AM05 gives La4AsPSe2 (C2) (remark: doubtful: it includes the strain energy of another functional's geometry) an energy of mixing ΔE_mix (reference states: La2AsSe and La2PSe, both in space group C2/c) of 1.853 meV atom⁻¹.